DFT results

Calculations on dibismuth tetroxide (C2/c) with DFT-HSE06 yield a computed band gap of 1.81 eV. When BiO2 (monoclinic, C2/c) is measured, the optical gap is 2.0 eV (powder, UV-Vis diffuse reflectance).
Calculations on CaPbMgWO6 (Pc) with r2SCAN+rVV10 yield a ΔHf of -2.59 eV per atom.
With DFT-HSE06, we obtain for In₅LiRh₄ (Cmmm) a computed band gap of 0.00 eV.
With DFT-r2SCAN, we obtain for Ag₂CuPt₃ (R-3m) a bulk modulus B0 of 190 GPa.
With DFT-r2SCAN, we obtain for the (010) surface of ScNb3C4 (Cmmm) a surface energy per unit area of 1.58 J/m².
With DFT-r2SCAN, we obtain for Ni₂RuV₅ (P4/mmm) a density of 7.70 g/cm^3, an E_hull (compound itself excluded from the hull) of 98 meV atom⁻¹, an E_coh per atom of 5.04 eV per atom and a density of states at the Fermi energy of 0.83 per eV per atom.
With r2SCAN+rVV10, we obtain for CaP2O6N2H6 (P-3) a net spin moment of 0.00 μB/atom.
Calculations on GdCu11(PO4)4 (Pm) with DFT-r2SCAN (remark: the magnetic order is undecided) yield a net spin moment of 0.28 μB/atom.
With r2SCAN+U, we obtain for Ca₄FeNi₁₁O₁₆ (P1) a net spin moment of 0.00 μB/atom.
With r2SCAN+rVV10, we obtain for the (4-3-11) F₃₀MgSr₆Th₆ surface (R-3) a surface energy per unit area of 0.75 J/m².
With DFT-r2SCAN, we obtain for Al₇Ba₂PbZr₂ (P-3m1) a net spin moment of 0.00 μB/atom.
With r2SCAN+D4, we obtain for Hf2ZrSe6 (P-3m1) a bulk modulus B0 of 31 GPa.